Simulation summary

CaNa<sub>2</sub>I<sub>2</sub>Br<sub>2</sub> (C2/m)
functional: r²SCAN+rVV10
VB1–VB2 splitting: 0.08 eV

KScS2 (R-3m)
functional: r2SCAN meta-GGA
VB1–VB2 splitting: 0.00 eV

MgSn2F6 (P21/c)
functional: r2SCAN meta-GGA
VB1–VB2 splitting: 0.00 eV

ZrLa<sub>3</sub>K<sub>3</sub>O<sub>8</sub> (R-3m)
functional: r2SCAN meta-GGA
VB1–VB2 splitting: 0.00 eV

Cs3RbCd2Sn2 (Pm)
functional: r2SCAN meta-GGA
VB1–VB2 splitting: 0.30 eV

BaZnO2 (Pna21)
functional: r2SCAN meta-GGA
VB1–VB2 splitting: 0.00 eV

Cd2GeS4 (I-42m)
functional: r²SCAN+rVV10
VB1–VB2 splitting: 0.47 eV

SmLa<sub>3</sub>N<sub>4</sub> (P2/c)
functional: r2SCAN meta-GGA
VB1–VB2 splitting: 0.00 eV

Pb<sub>2</sub>LiK<sub>3</sub>O<sub>6</sub> (C2/m)
functional: r2SCAN meta-GGA
VB1–VB2 splitting: 0.00 eV

C<sub>30</sub>H<sub>36</sub>N<sub>2</sub>O<sub>2</sub> (P-1)
functional: r²SCAN+rVV10
VB1–VB2 splitting: 0.04 eV

Sn(SeO3)2 (Pa-3)
functional: r2SCAN meta-GGA
VB1–VB2 splitting: 0.00 eV

Sn<sub>2</sub>Rb<sub>2</sub>Ge<sub>2</sub>O<sub>7</sub> (P-3m1)
functional: r2SCAN meta-GGA
VB1–VB2 splitting: 1.11 eV